GdBiO3 [Cm]
functional: DFT-HSE06
electronic dielectric constant: 4.12
refractive index: 2.03
birefringence δ: 0.057
normal-incidence reflectivity from ε∞: 0.115
electronic part of the polarisability (αel): 10.5 Å³ per formula unit

hafnium antimonide (HfSb) [P213]
functional: PBEsol + SOC
Tc with μ* = 0.10: 0.00 K
Tc with μ* = 0.16: 0.00 K